Calculated properties

We ran LAK on r2SCAN geometries on an O atom (bonded to 2 Ga and 1 Zn; 3.92 Å from the defect) at an O vacancy holding one H (charge +1; as H on metal; the missing O was bonded to 2 In and 1 Zn; nearest metals Zn at 2.1 Å, In at 2.1 Å, In at 2.1 Å, Ga at 3.0 Å and Zn at 3.5 Å) in amorphous InGaZnO4 quenched at 3 K/ps (remark: such values missed their lab check; a learned potential made the glass; the sign means little, as η is near 1) and found that its ¹⁷O quadrupole coupling C_Q (eQV_zz/h) is -4.50 MHz.